{"compound": "a shorted capacitor of polar (Pca21) Hf0.5Zr0.5O2 (001) between Ti-ended TiN(111) electrodes", "system": "8 cation planes thick, ordered alloy, rock-salt TiN strained to fit the film, abrupt single-domain model, polarization counted from cubic fluorite, polarized from bottom to top, with one O vacancy between cation planes 1 and 2 from the bottom, on a site that is fourfold in the bulk, one per 79 Å², neutral cell", "method": "r²SCAN+rVV10", "remark": "not checked against measurements; the film became distorted at an interface", "relaxed vacancy–Zr nearest-neighbor distance [angstrom]": 2.08, "relaxed vacancy–O nearest-neighbor distance [angstrom]": 2.42, "relaxed vacancy–Hf nearest-neighbor distance [angstrom]": 2.19}
{"compound": "a shorted capacitor of polar (Pca21) Hf0.5Zr0.5O2 (001) between Mo(110) electrodes", "system": "8 cation planes thick, ordered alloy, bcc Mo strained to fit the film, abrupt single-domain model, polarization counted from cubic fluorite, polarized from bottom to top, with one O vacancy in the outermost layer at the bottom interface, one per 79 Å², neutral cell", "method": "r²SCAN+rVV10", "remark": "not checked against measurements", "relaxed vacancy–Zr nearest-neighbor distance [angstrom]": 2.28, "relaxed vacancy–O nearest-neighbor distance [angstrom]": 2.46, "relaxed vacancy–Mo nearest-neighbor distance [angstrom]": 1.94, "relaxed vacancy–Hf nearest-neighbor distance [angstrom]": 2.19}
{"compound": "short-circuited Pt(111)/Hf0.5Zr0.5O2(111)/Pt(111) capacitor with the film in the ferroelectric Pca2_1 phase", "system": "6 cation planes thick, ordered alloy, fcc Pt strained to fit the film, abrupt single-domain model, polarization counted from cubic fluorite, polarized from bottom to top, with one O vacancy in the outermost layer at the top interface, one per 45 Å², neutral cell", "method": "r²SCAN+rVV10", "remark": "not checked against measurements; an electrode reconstructed", "relaxed vacancy–Zr nearest-neighbor distance [angstrom]": 1.99, "relaxed vacancy–Pt nearest-neighbor distance [angstrom]": 1.62, "relaxed vacancy–O nearest-neighbor distance [angstrom]": 2.20, "relaxed vacancy–Hf nearest-neighbor distance [angstrom]": 2.18}
{"compound": "orthorhombic (Pca2_1) ZrO2(111) ferroelectric capacitor with Ru(0001) electrodes at zero bias", "system": "6 cation planes thick, hcp Ru strained to fit the film, abrupt single-domain model, polarization counted from cubic fluorite, polarized from bottom to top, with one O vacancy in the outermost layer at the top interface, one per 46 Å², neutral cell", "method": "r²SCAN+rVV10", "remark": "not checked against measurements", "relaxed vacancy–Zr nearest-neighbor distance [angstrom]": 2.00, "relaxed vacancy–Ru nearest-neighbor distance [angstrom]": 1.98, "relaxed vacancy–O nearest-neighbor distance [angstrom]": 2.18}